Calculated properties

a Si dangling bond (backed by three Si) with added Br near the interface of HfO2 on Si(001), 0.6 Å into the Si from interface 1, the upper (001) face of Si against HfO2 / r2SCAN (remark: one site in one model; the site was built around H, so may be tight; a lower structure may be missing; not checked against measurements) / Br binding energy at fixed charge state q = 0 (free-atom reference, positive = bound): 2.35 eV / binding energy E_b with respect to a free Br atom (E_F at the Si VBM, E_b > 0 if bound): 2.35 eV / binding energy E_b with respect to a free Br atom (E_F at Si mid-gap, E_b > 0 if bound): 2.35 eV / E_b vs. free Br atom (E_F = E_C of Si, positive if bound): 2.22 eV